Cd$_{2}$Mg$_{2}$SeTe$_{3}$ [Amm2, no. 38] by DFT-LDA → calculated direct gap E$_{g}$,dir 0.944 eV